DFT results

ωB97M-V/SMD//B3LYP-D4 predicts that the aqueous cleavage of the Y-O bond of Y(OH)F(H2O)-OY(OH)2(H2O) (a cluster model of Y2O3) by HF (3 further explicit waters, etchant at 1 mol/L, a path on which the metal first binds the new group) (remark: this method missed its lab check; another path, with a much lower barrier, may be taken instead; the metal has fewer neighbors than in many solids, so may react far more easily than its film; the metal may hold too few waters; ωB97M-V's barriers on metals are below measured ones; forms with a further bridge, which can be much lower, were left out) has a ΔG‡ at 25 °C (maximum rise in G from the reactants or any prior minimum) of 44.7 kJ mol⁻¹ and a base-10 logarithm of the per-bond Eyring rate in s⁻¹ at 25 °C and an etchant concentration of 1 mol L⁻¹ of 5.0.
ωB97M-V//ωB97X-D3(BJ) gives the gas-phase dissociation Al(iPr)Cl⁺ → Al(iPr)⁺ + Cl (remark: not checked against measurements) an energy change on dissociation at 0 K of 4.08 eV.
RPBE//r2SCAN+rVV10 predicts that the reaction Hf* + NbCl5(g) → [1 Nb in Hf's place, with 1 Cl adsorbed]* + HfCl4(g) at a top Hf atom (originally bonded to 5 O) on bare a-HfO2 (cell area 1.19 nm²) (remark: not checked against measurements; one patch of a glass that a learned potential made) has an energy of reaction for the conversion of -1.26 eV.
ωB97X-D3(BJ) predicts that gaseous SiMe2(SH) (name: dimethyl(sulfanyl)silicon) has an energy of zero-point vibrations of 2.278 eV.
r2SCAN+rVV10 gives the reaction NH2* + ethanedithiol → C2H5S2* + NH3 (ethanedithiol = 1,2-ethanedithiol) on amorphous Si3N4 surface with 4.3 NH2 nm⁻² and 4.3 NH nm⁻² (supercell area of 1.16 nm²) (remark: not checked against measurements; its edge-sharing tetrahedra may be unusually reactive; one patch of a glass that a learned potential made; the gaseous product is hardly bound there; the slab has a lower form) a ΔE, separated reactants → adsorbed products of 0.06 eV.
PBEsol + Boltzmann transport gives ScCu2Si2 (space group I4/mmm) (remark: the same calculation in r2SCAN missed its lab check) an electron-phonon resistivity at 373 K along [100] of 12.0 μΩ cm, a ρ_ph along the c axis at 373 K of 13.1 μΩ cm and an average electrical resistivity over crystal directions at 373 K, phonon scattering only of 12.3 μΩ cm.
LAK on r2SCAN geometries gives an O atom (neighbours Ga at 1.81 Å (which has 4 O), Zn at 1.95 Å (4 O), In at 2.12 Å (4 O); 4.93 Å from the defect) at an O vacancy holding one H (charge 0; as H on metal; the missing O was bonded to 1 In, 1 Ga and 1 Zn; nearest metals Zn at 1.8 Å, In at 2.4 Å, Ga at 2.8 Å, In at 3.2 Å and Zn at 3.4 Å) in amorphous InGaZnO4 of low density (5.53 g/cm³) (remark: not checked against measurements; a learned potential made the glass; it may ionize in a larger cell; this form is never the stable one in HSE06) an isotropic ¹⁷O hyperfine constant a_iso of -97.0 MHz, a smallest-magnitude principal component of the oxygen-17 hyperfine interaction of -84.0 MHz, a principal ¹⁷O hyperfine coupling constant of intermediate magnitude of -84.0 MHz and a ¹⁷O hyperfine principal value (largest in magnitude) of -124 MHz.
transition-state theory on rev-vdW-DF2//r2SCAN+rVV10 predicts that the reaction Ru(chd)(CO)3 → Ru(chd)(CO)2* + CO* (Ru(chd)(CO)3 = tricarbonyl(1,3-cyclohexadiene)ruthenium) at a full inhibitor layer of ethanol (bound by EtOH → C2H5O* + ½ H2; 5.7 per nm²) on clean Ru(0001) (10 Pa gas pressure, 1.57 nm² cell) (remark: not checked against measurements; from a constrained structure, not a true saddle; the inhibitors move aside, over an unknown barrier; the top may be a constrained point on the way into the layer; with estimated vibrations) has an Arrhenius activation energy of the reaction from the adsorbed state at 250 °C of 0.97 eV, a base-10 logarithm of the unimolecular rate constant from the adsorbed state in s⁻¹ at 250 °C of 2.7 and a decadic logarithm of the reaction probability per incident molecule at 250 °C of -12.6.
LAK on r2SCAN geometries gives an O atom (bonded to 1 Ga and 2 Zn; to 1 Ga and 3 Zn without the defect; 3.82 Å from the defect) at interstitial H (charge +1; as a hydroxyl; nearest metals Zn at 2.4 Å, Ga at 2.5 Å, In at 2.6 Å, In at 2.7 Å and In at 2.7 Å) in amorphous indium gallium zinc oxide with an atomic ratio of In:Ga:Zn = 2:1:1 (remark: such values missed their lab check; a learned potential made the glass) a C_Q (e²qQ/h) of ¹⁷O of 3.66 MHz.
harmonic transition-state theory on rev-vdW-DF2 predicts that the reaction RuO2* → RuO* + O* on Al-terminated RuAl(100) precovered with 20.5 O per nm² (A = 1.07 nm²) (remark: this method missed its lab check on clean surfaces' barriers; the layer has a lower arrangement that the search missed; the surface itself rearranges; the layer rearranges into a higher form than its reference, and a lower one may exist; may include a further rebuilding of the surface; no saddle, and the path may rise further) has a log10 of the unblocked reaction probability per gas-surface encounter at 300 °C (no blocking by the layer) of -8.4.
r2SCAN+rVV10//rev-vdW-DF2 predicts that adsorbed NH3 on the Ru/Si-terminated (110) surface of CsCl-type RuSi (A = 0.97 nm²) (remark: not checked against measurements; at best metastable in rev-vdW-DF2) has a mean adsorption energy per adsorbate at 7.2 per nm² (negative values mean binding) of -0.57 eV.
ωB97M-V//r2SCAN+rVV10 gives the etch step (*O)SiF3 + CF2(g) → SiF3-CF2-*O (CF2 inserting into the Si-O back bond; once the site has reacted with 1 HF) on OH-terminated α-quartz SiO2(0001) (9.7 geminal silanols/nm²) (cell area 1.44 nm²) (remark: r2SCAN+rVV10 missed its lab check on barriers; a higher saddle may lie on the way) a reaction barrier with respect to the adsorbed reactant of 1.61 eV, a transition-state energy vs. reactants at infinite separation of 1.26 eV and a reverse activation energy of 1.72 eV.
r2SCAN molecular dynamics predicts that the recoil ejection of SiH2 from the surface of Si(111), with one H on each top Si atom, then modified (added H: 3.5 per nm²) (kick along the outward normal to the group SiH2 as a whole, which has 2 Si-Si bonds to the surface and whose Si lies 0.94 Å below the highest atom, 1.15 nm² cell at 0 K, one trajectory after a recoil of 6.554 eV) has a largest slab-atom displacement at the moment the ejected SiH2 comes clear of 0.45 Å.
scalar-relativistic CCSD(T) gives an isolated pair of neutral Na atoms (lowest electronic state found, head-on collision, by centre-of-mass energy) (remark: not checked against measurements) an internuclear separation at closest approach for E = 1 eV of 1.850 Å, an internuclear separation at closest approach for E = 3 eV of 1.563 Å, an internuclear separation at closest approach for E = 10 eV of 1.263 Å, an internuclear separation at closest approach for E = 30 eV of 1.026 Å, an internuclear separation at closest approach for E = 100 eV of 0.783 Å and an internuclear separation at closest approach for E = 300 eV of 0.516 Å.
ωB97M-V//PBE0-D3(BJ) predicts that the gas-phase reaction Hf(iPr)4 → HfH(iPr)3 + propene (remark: not checked against measurements; the saddle lies below the separated products) has a H_TS − H_reactants at 298 K, single step of 107.9 kJ mol⁻¹, a single-step Gibbs free energy barrier at 298 K and 1 bar of 116 kJ mol⁻¹, a single-step Gibbs free energy barrier at 500 K and 1 bar of 119 kJ mol⁻¹ and a single-step Gibbs free energy barrier at 700 K and 1 bar of 122 kJ mol⁻¹.
LDA on r2SCAN+rVV10 geometries predicts that a proton bound to O at the 180° domain wall on (100) in tetragonal PbTiO3 (a and b fixed to the SrTiO3 lattice, q = +1, defect site (0.5, 0, 0.5) in the paraelectric reference cell, 65 Å² of wall per defect) (remark: not checked against measurements; uncorrected for its images' field, which can attract the wall) has a defect-to-DW binding energy (positive means attraction) of 0.256 eV and a magnitude of the defect energy difference between the two domains of 0.002 eV.